DFT results

wurtzite Al0.83Sc0.17N doped with 4.17% Gd on the cation sites, stress-free, one quasi-random Al38Sc8Gd2N48 cell
functional: DFT (PBEsol)
remark: the same calculation in r2SCAN+rVV10 missed its lab check
electromechanical coupling factor kt²: 13.1 %

calcium- and tantalum-codoped wurtzite GaN, with 33.3% and 16.7% of cation sites occupied, respectively, stress-free, one quasi-random Ga24Ca16Ta8N48 cell
functional: DFT-LDA
remark: not checked against measurements; functionals disagree widely
electromechanical coupling factor kt²: 16.5 %

wurtzite Ga0.75Sc0.25N with B on 4.17% of the cation sites, stress-free, one quasi-random Ga34Sc12B2N48 cell
functional: DFT (PBEsol)
remark: not checked against measurements
electromechanical coupling factor kt²: 6.4 %

wurtzite GaN with Sc on 50% of the cation sites, stress-free, one quasi-random Ga24Sc24N48 cell
functional: HSE06 hybrid DFT
remark: not checked against measurements
electromechanical coupling factor kt²: 23.0 %